Rb2CdBr2Cl2 (I4/mmm) was studied in r2SCAN+rVV10, where its effective mass of conduction electrons within the a–b plane equals 0.41 m_0 and its electron effective mass along [001] equals 0.68 m_0.
Within r²SCAN, SrRuCuGe2 (I-4m2) is found to have an ω_p of 3.99 eV, a Fermi velocity v_F (rms) of 4.28 ×10⁵ m/s, a ρ_0 × λ of 14.2 ×10⁻¹⁶ Ω m², a lowest Drude plasma frequency of 3.21 eV, a maximum plasma energy ħω_p of 4.33 eV and a ρ_0λ along the best axis of 11.8 ×10⁻¹⁶ Ω m².
Within r²SCAN, PbFePa2O8 (I-4) is found to have a calculated band-gap energy of 0.0 eV.
YScCu3 (Cmcm) was studied in r²SCAN, where its 44 component of the elastic stiffness tensor in Voigt notation equals 22.0 GPa, its 55 component of the elastic stiffness tensor in Voigt notation equals 28.9 GPa and its 66 component of the elastic stiffness tensor in Voigt notation equals 14.7 GPa.
CaHf2F11 (Ibam) was studied in r²SCAN, where its mean atoms-in-molecules (AIM) charge on Ca equals 1.74 e, its mean atoms-in-molecules (AIM) charge on Hf equals 2.94 e and its mean atoms-in-molecules (AIM) charge on F equals -0.69 e.
Within r2SCAN+rVV10, ordered CoSe1.5S0.5 (C2/m) is found to have an Im ε_inter at ħω = 3 eV of 11 and an Im ε_inter at ħω = 5 eV of 5.6.
FeRhIrZn (F-43m) was studied in r²SCAN, where its N(E_F) with SOC equals 0.34 per eV per atom and its binding energy per atom relative to free atoms (SOC included) equals 4.75 eV per atom.
Ba2Ca2P2Se (I4/mmm) was studied in r²SCAN, where its r2SCAN E_g w/o SOC equals 0.68 eV.
Mg3Ta2Al18 (Fd-3m) was studied in r²SCAN, where its electric field gradient V_zz at Ta equals -11.0 ×10²¹ V/m², its Ta-site field-gradient asymmetry parameter equals 0.00, its absolute value of eQV_zz/h at the tantalum nucleus equals 847 MHz and its highest nuclear quadrupole resonance frequency of tantalum equals 181 MHz.
Within r²SCAN, La4Ru2Au (Cc) is found to have a mean atoms-in-molecules (AIM) basin volume for La of 24.7 Å³, a mean atoms-in-molecules (AIM) basin volume for Ru of 29.5 Å³ and a mean atoms-in-molecules (AIM) basin volume for Au of 32.6 Å³.
Within r2SCAN+U, Cr(PO4)F (C2/c) is found to have an electric field gradient V_zz at F of 14.3 ×10²¹ V/m² and a F-site field-gradient asymmetry parameter of 0.38.
Within r²SCAN, Y2PdZn3Ga4 (P-4m2) is found to have an unscreened Drude plasma energy of 5.26 eV, a lowest principal unscreened plasma frequency of 5.12 eV, a position of the lowest plasmon resonance of 13.85 eV, a plasmonic quality factor −ε_1/ε_2 at 633 nm of 0.19, a solar absorptance α_s (opaque) of 37 % and a T_lum (film thickness 10 nm) of 22 %.